Cd2ZnTe3 (space group P1), neutral zinc-site vacancy (V_Zn), 36 atoms per supercell, pure elements as reference
functional: LDA
remark: doubtful: it includes the strain energy of another functional's geometry
defect formation energy: 2.13 eV

Ta2Nb3C4 (space group C2/m), neutral tantalum antisite on the niobium site (Ta_Nb) (6-fold site), 27 atoms per supercell, pure elements as reference
functional: PET-OMat-S (machine-learned potential)
defect formation energy: -0.26 eV

CoNiSi4 (space group Pmmn), neutral hydrogen interstitial (H_i), 24 atoms per supercell, pure elements as reference
functional: PET-MAD-S 1.6 (machine-learned potential)
defect formation energy: 1.30 eV

Ba2CaPd3Bi4 (space group P-4m2), neutral bismuth-site vacancy (V_Bi) (site 3 of 3), 30 atoms per supercell, pure elements as reference
functional: PBEsol
defect formation energy: 1.71 eV

Sn3Ge4Si5 (space group P1), neutral silicon-site vacancy (V_Si) (next to 2 Ge, 1 Si and 1 Sn), 24 atoms per supercell, pure elements as reference
functional: HSE06
remark: doubtful: it includes the strain energy of another functional's geometry
defect formation energy: 2.25 eV

YPt3P (space group Pm), neutral platinum-site vacancy (V_Pt) (12-fold site), 30 atoms per supercell, pure elements as reference
functional: HSE06
remark: doubtful: it includes the strain energy of another functional's geometry
defect formation energy: 2.12 eV

TiNbZn4 (space group F-43m), neutral Ti-on-Nb antisite, 24-atom cell, from the pure elements
functional: PET-MAD-S 1.6 (machine-learned potential)
defect formation energy: -0.04 eV

Ta3V2N5 (space group P-6m2), neutral N vacancy (site 3 of 3), 40-atom cell, from the pure elements
functional: HSE06
remark: doubtful: it includes the strain energy of another functional's geometry
defect formation energy: 4.90 eV

Hf2ZrFe9 (space group R-3m), neutral iron-site vacancy (V_Fe) (site 2 of 3), 36 atoms per supercell, pure elements as reference
functional: r2SCAN
remark: doubtful: it includes the strain energy of another functional's geometry
defect formation energy: 1.79 eV

Mg2HgZn2Se5 (space group Cm), neutral zinc-site vacancy (V_Zn) (site 1 of 2), 30 atoms per supercell, pure elements as reference
functional: r2SCAN
defect formation energy: 3.83 eV

Y6As2SbBi3 (space group P-1), neutral antimony antisite on the arsenic site (Sb_As), 36 atoms per supercell, pure elements as reference
functional: r2SCAN
defect formation energy: 0.78 eV

Nb2Ru3Al (space group P4/mmm), neutral ruthenium-site vacancy (V_Ru) (8-fold site), 24 atoms per supercell, pure elements as reference
functional: TM
remark: doubtful: it includes the strain energy of another functional's geometry
defect formation energy: 1.62 eV